* (0 0 1)-oriented cubic strontium disilicide surface, 4.9 Å thick film: PBE (remark: doubtful: it includes the strain energy of another functional's geometry) surface energy σ 0.80 J m-2
* In$_{3}$GaN$_{4}$ (indium gallium nitride) (space group P3m1, no. 156), neutral $\mathrm{V_{N}}$ center (site 2 of 4), 32-atom cell, chemical potentials of the pure elements: SevenNet-l3i5 (machine-learned potential) formation energy 1.76 eV
* (0 0 1)-oriented B1 cesium chloride surface, 13.8 Å thick film: PBEsol mean nearest-neighbour (NN) spacing 3.403 angstrom, distance between the top and bottom atomic planes of the slab 10.29 angstrom, minimum interatomic distance 3.399 angstrom
* AuCu$_{4}$Al$_{5}$ intermetallic (space group Cm, no. 8), (0 1 0) slab, 6.2 Å thick film: PBEsol surface energy σ 1.36 J m-2
* BaEuO$_{2}$ (barium europium oxide) (space group P4/mmm, no. 123): r²SCAN net spin moment 1.75 μB/atom
* SnSi$_{3}$Ge$_{4}$ (space group Pmm2, no. 25), $\mathrm{As_{Ge}}$ center (next to 2 Si and 2 Sn), with 6.25% arsenic: PBEsol theoretical gap between the highest occupied and lowest unoccupied levels 0.000 eV
* Al$_{4}$PAs$_{3}$ (space group Pmm2, no. 25): HSE06 theoretical largest gap near E$_{F}$ 2.021 eV, theoretical gap between the highest occupied and lowest unoccupied levels 2.021 eV
* MgO (magnesia) (space group Fm$\bar{3}$m, no. 225), (0 0 1) slab, 12.7 Å thick film: HSEsol conduction band minimum below the vacuum level 1.44 eV; vs experiment: MgO (Fm-3m): electron affinity 0.85 eV
* HfZrO$_{4}$ (HZO) (space group Pc, no. 7), neutral $\mathrm{V_{Zr}}$ center, 24-atom cell, chemical potentials of the pure elements: PBEsol (remark: doubtful: the run may have ended in a false, metastable or unconverged electronic or spin state) formation energy 16.75 eV
* W$_{3}$Au$_{5}$ intermetallic (space group Im$\bar{3}$m, no. 229): PET-OMat-S (machine-learned potential) (remark: doubtful: the cell is unstable against strain in DFT) elastic constant C$_{11}$ 173.1 GPa, elastic constant C$_{12}$ 222.4 GPa, elastic constant C$_{44}$ 97.50 GPa
* γ-germanium(IV) nitride (space group Fd$\bar{3}$m, no. 227): HSE06 theoretical band gap 3.43 eV
* SnPb$_{2}$Se$_{2}$Te (space group Immm, no. 71): PBEsol average volume per atom 29.1 Å^3/atom